Relaxed structures from a DFT study of Ag substituting for Al at the Σ5 (310)[001] symmetric tilt grain boundary in CsCl-type RhAl

They can include metastable forms and reference structures, such as a clean host or a free molecule. Learned potentials proposed many of the starting structures, and made any amorphous part.

A slab (AgAl77Rh78), relaxed in r2SCAN with the first 24 atoms held:
156
Lattice="8.9356 0 0 0 9.419 0 0 0 38.47" pbc="T T F"
Al 1.491 3.22 15.878
Al 4.47 3.22 15.878
Al 7.448 3.22 15.878
Rh 0.002 1.298 16.538
Rh 2.98 1.298 16.538
Rh 5.959 1.298 16.538
Al 1.491 6.065 16.52
Al 4.47 6.065 16.52
Al 7.448 6.065 16.52
Rh 0.002 4.334 17.822
Rh 2.98 4.334 17.822
Rh 5.959 4.334 17.822
Al 1.491 8.882 17.813
Al 4.47 8.882 17.813
Al 7.448 8.882 17.813
Rh 0.002 1.294 19.109
Rh 2.98 1.294 19.109
Rh 5.959 1.294 19.109
Al 1.491 6.041 19.126
Al 4.47 6.041 19.126
Al 7.448 6.041 19.126
Al 1.491 3.213 19.758
Al 4.47 3.213 19.758
Al 7.448 3.213 19.758
Al 1.491 3.187 6.508
Al 4.47 3.187 6.508
Al 7.448 3.187 6.508
Rh 0.001 1.377 7.342
Rh 2.98 1.377 7.342
Rh 5.958 1.377 7.342
Al 1.49 8.892 8.114
Al 4.469 8.891 8.114
Al 7.447 8.891 8.114
Rh 0.002 4.239 8.2
Rh 2.981 4.239 8.2
Rh 5.959 4.239 8.2
Al 1.491 2.375 9.122
Al 4.469 2.375 9.122
Al 7.448 2.375 9.122
Rh 0 7.111 9.134
Rh 2.979 7.111 9.134
Rh 5.957 7.111 9.134
Al 1.491 5.229 9.983
Al 4.469 5.229 9.983
Al 7.448 5.229 9.983
Rh 0.001 0.485 10.089
Rh 2.979 0.485 10.089
Rh 5.958 0.485 10.089
Al 1.49 7.983 10.946
Al 4.469 7.983 10.946
Al 7.447 7.983 10.946
Rh 0.002 3.312 11.011
Rh 2.98 3.312 11.011
Rh 5.959 3.312 11.011
Al 1.49 1.414 11.94
Al 4.469 1.414 11.94
Al 7.447 1.414 11.94
Rh 0.001 6.097 11.978
Rh 2.98 6.097 11.978
Rh 5.958 6.097 11.978
Al 1.491 4.205 12.873
Al 4.469 4.205 12.873
Al 7.448 4.205 12.873
Rh 0.001 8.924 12.862
Rh 2.98 8.924 12.862
Rh 5.958 8.923 12.862
Rh 0.001 2.345 13.82
Rh 2.98 2.345 13.82
Rh 5.958 2.345 13.82
Al 1.491 7.049 13.834
Al 4.469 7.049 13.834
Al 7.448 7.049 13.834
Al 1.491 0.437 14.751
Al 4.469 0.437 14.751
Al 7.448 0.437 14.751
Rh 0.001 5.091 14.783
Rh 2.98 5.091 14.783
Rh 5.958 5.091 14.783
Rh 0.002 7.951 15.736
Rh 2.981 7.951 15.736
Rh 5.959 7.951 15.736
Rh 0 7.934 19.903
Rh 2.979 7.934 19.903
Rh 5.958 7.934 19.902
Al 1.49 0.421 20.874
Al 4.469 0.421 20.874
Al 7.447 0.421 20.874
Rh 0.001 5.079 20.885
Rh 2.98 5.079 20.885
Rh 5.958 5.079 20.887
Rh 0 2.324 21.833
Rh 2.979 2.324 21.833
Rh 5.957 2.325 21.836
Al 1.49 7.027 21.797
Al 4.47 7.027 21.798
Al 7.446 7.027 21.798
Al 1.49 4.176 22.772
Al 4.468 4.177 22.775
Al 7.448 4.177 22.775
Rh 0 8.908 22.775
Rh 2.98 8.908 22.775
Rh 5.958 8.909 22.778
Al 1.49 1.392 23.689
Al 4.468 1.393 23.688
Al 7.447 1.394 23.688
Rh 0.001 6.084 23.699
Rh 2.979 6.084 23.699
Rh 5.958 6.084 23.705
Al 1.489 7.979 24.647
Al 4.466 7.977 24.649
Al 7.448 7.977 24.649
Rh 0.003 3.263 24.656
Rh 2.976 3.263 24.656
Rh 5.957 3.268 24.661
Rh 2.979 0.461 25.576
Rh 5.957 0.462 25.583
Rh 8.935 0.461 25.575
Al 4.454 5.145 25.621
Al 7.46 5.145 25.621
Al 1.489 5.15 25.612
Rh 0.003 7.055 26.516
Rh 2.975 7.055 26.516
Rh 5.957 7.05 26.514
Al 1.489 2.34 26.592
Al 4.467 2.34 26.567
Al 7.447 2.341 26.567
Rh 0.003 4.207 27.462
Rh 2.975 4.207 27.462
Rh 5.957 4.206 27.461
Al 1.489 8.97 27.47
Al 4.471 8.974 27.468
Al 7.442 8.974 27.468
Rh 3.018 1.406 28.441
Rh 8.895 1.406 28.44
Al 1.488 6.08 28.423
Al 4.466 6.107 28.409
Al 7.447 6.107 28.408
Rh 5.957 1.461 28.505
Rh 2.978 8.026 29.265
Rh 5.956 8.025 29.266
Rh 8.934 8.026 29.265
Al 4.425 3.341 29.463
Al 7.487 3.341 29.464
Ag 1.488 3.087 29.964
Rh 5.955 5.221 30.193
Rh 3.003 5.299 30.223
Rh 8.909 5.3 30.223
Al 1.488 0.44 30.311
Al 4.462 0.43 30.311
Al 7.45 0.43 30.311
Al 1.488 7.015 31.201
Al 4.476 6.99 31.21
Al 7.436 6.99 31.21
Rh 2.982 8.804 31.967
Rh 5.956 8.806 31.962
Rh 8.93 8.804 31.968

A slab (AgAl77Rh78), relaxed in r2SCAN with the first 24 atoms held:
156
Lattice="8.9356 0 0 0 9.419 0 0 0 38.47" pbc="T T F"
Al 1.491 3.22 15.878
Al 4.47 3.22 15.878
Al 7.448 3.22 15.878
Rh 0.002 1.298 16.538
Rh 2.98 1.298 16.538
Rh 5.959 1.298 16.538
Al 1.491 6.065 16.52
Al 4.47 6.065 16.52
Al 7.448 6.065 16.52
Rh 0.002 4.334 17.822
Rh 2.98 4.334 17.822
Rh 5.959 4.334 17.822
Al 1.491 8.882 17.813
Al 4.47 8.882 17.813
Al 7.448 8.882 17.813
Rh 0.002 1.294 19.109
Rh 2.98 1.294 19.109
Rh 5.959 1.294 19.109
Al 1.491 6.041 19.126
Al 4.47 6.041 19.126
Al 7.448 6.041 19.126
Al 1.491 3.213 19.758
Al 4.47 3.213 19.758
Al 7.448 3.213 19.758
Al 1.491 3.188 6.507
Al 4.47 3.188 6.507
Al 7.448 3.188 6.507
Rh 0.001 1.378 7.342
Rh 2.98 1.378 7.342
Rh 5.958 1.378 7.342
Al 1.49 8.893 8.114
Al 4.469 8.893 8.114
Al 7.447 8.893 8.114
Rh 0.002 4.241 8.2
Rh 2.98 4.241 8.2
Rh 5.959 4.24 8.2
Al 1.491 2.377 9.122
Al 4.469 2.377 9.122
Al 7.448 2.377 9.122
Rh 0 7.113 9.134
Rh 2.979 7.113 9.134
Rh 5.957 7.113 9.134
Al 1.49 5.23 9.983
Al 4.469 5.23 9.983
Al 7.448 5.23 9.983
Rh 0.001 0.486 10.089
Rh 2.979 0.486 10.089
Rh 5.958 0.486 10.089
Al 1.49 7.984 10.946
Al 4.469 7.984 10.946
Al 7.447 7.984 10.946
Rh 0.002 3.313 11.01
Rh 2.98 3.313 11.01
Rh 5.959 3.313 11.01
Al 1.49 1.415 11.94
Al 4.469 1.415 11.94
Al 7.447 1.415 11.94
Rh 0.001 6.098 11.978
Rh 2.98 6.098 11.978
Rh 5.958 6.098 11.978
Al 1.491 4.205 12.873
Al 4.469 4.205 12.873
Al 7.448 4.205 12.873
Rh 0.001 8.924 12.861
Rh 2.979 8.924 12.862
Rh 5.958 8.924 12.862
Rh 0.001 2.345 13.82
Rh 2.98 2.345 13.82
Rh 5.958 2.345 13.82
Al 1.491 7.049 13.834
Al 4.469 7.049 13.834
Al 7.448 7.049 13.834
Al 1.491 0.437 14.751
Al 4.469 0.437 14.751
Al 7.448 0.437 14.751
Rh 0.001 5.091 14.783
Rh 2.98 5.091 14.783
Rh 5.958 5.091 14.783
Rh 0.002 7.951 15.736
Rh 2.98 7.951 15.736
Rh 5.959 7.951 15.736
Rh 0 7.935 19.902
Rh 2.979 7.935 19.902
Rh 5.957 7.935 19.901
Al 1.49 0.422 20.875
Al 4.469 0.422 20.875
Al 7.447 0.422 20.875
Rh 0.001 5.08 20.885
Rh 2.98 5.08 20.885
Rh 5.958 5.08 20.886
Rh 0 2.324 21.836
Rh 2.979 2.324 21.836
Rh 5.957 2.323 21.837
Al 1.49 7.03 21.794
Al 4.469 7.03 21.795
Al 7.447 7.03 21.795
Al 1.49 4.176 22.772
Al 4.468 4.176 22.773
Al 7.447 4.176 22.773
Rh 0 8.91 22.777
Rh 2.98 8.91 22.777
Rh 5.958 8.909 22.779
Al 1.489 1.391 23.693
Al 4.468 1.391 23.694
Al 7.447 1.391 23.694
Rh 0.001 6.088 23.695
Rh 2.979 6.088 23.695
Rh 5.958 6.087 23.697
Rh 0 3.265 24.658
Rh 2.979 3.265 24.658
Rh 5.957 3.264 24.66
Al 1.489 7.983 24.651
Al 4.468 7.98 24.652
Al 7.447 7.98 24.652
Rh 0 0.455 25.585
Rh 2.978 0.455 25.584
Rh 5.957 0.456 25.595
Al 1.489 5.158 25.596
Al 4.466 5.157 25.598
Al 7.447 5.158 25.599
Rh 0.003 7.056 26.517
Rh 2.974 7.056 26.516
Rh 5.957 7.05 26.522
Al 1.489 2.332 26.571
Al 4.474 2.33 26.574
Al 7.439 2.33 26.574
Rh 0 4.217 27.441
Rh 2.977 4.217 27.441
Rh 5.957 4.21 27.444
Al 1.489 8.978 27.517
Al 4.462 8.958 27.492
Al 7.451 8.958 27.492
Rh 3.022 1.449 28.434
Rh 8.891 1.448 28.435
Al 1.488 6.112 28.415
Al 4.447 6.126 28.419
Al 7.465 6.126 28.419
Rh 5.956 1.433 28.523
Rh 0.01 8.017 29.307
Rh 2.967 8.017 29.307
Rh 5.956 8.014 29.289
Al 1.488 3.287 29.456
Al 4.461 3.305 29.453
Al 7.451 3.305 29.453
Rh 0.003 5.186 30.186
Rh 2.972 5.186 30.186
Rh 5.955 5.187 30.169
Al 4.416 0.388 30.351
Al 7.496 0.388 30.351
Ag 1.488 0.821 30.619
Al 4.495 6.888 31.223
Al 7.417 6.888 31.223
Al 1.487 6.956 31.206
Rh 5.956 8.75 31.969
Rh 3.078 8.6 32.054
Rh 8.832 8.6 32.055
